DFT results

Q: What does PBEsol give for Cd₂MgZnS₃Te in Pm (remark: doubtful)?
A: The mean electronic relative permittivity is 6.213 and the long-wavelength refractive index (mean over directions) is 2.493.

Task: estimate the PBEsol result for AlInN₂ in Cm.
Answer: mean electronic relative permittivity 6.090 and long-wavelength refractive index (mean over directions) 2.468

Q: What does PBEsol give for ZnCdC2O6 in R-3?
A: The mean electronic relative permittivity is 3.448.

Q: What does PBEsol give for scheelite-type KTcO₄?
A: The mean electronic relative permittivity is 2.820, the long-wavelength refractive index (mean over directions) is 1.679 and the birefringence (extraordinary less ordinary index) is 0.047.

Q: What does r2SCAN give for ScInAl₂N₄ in Pm?
A: The mean electronic relative permittivity is 5.452.

Task: estimate the r2SCAN result for KSbS₂ in C2/c.
Answer: mean electronic relative permittivity 5.065 and long-wavelength refractive index (mean over directions) 2.251

Q: What does r2SCAN+D3(BJ)-ATM give for InGaAl₂Sb₄ in P-4m2 (remark: doubtful)?
A: The mean electronic relative permittivity is 12.95.

Task: estimate the r2SCAN+D3(BJ)-ATM result for YSc₂F₉ in P-3m1.
Answer: mean electronic relative permittivity 2.027, long-wavelength refractive index (mean over directions) 1.424 and birefringence (extraordinary less ordinary index) 0.000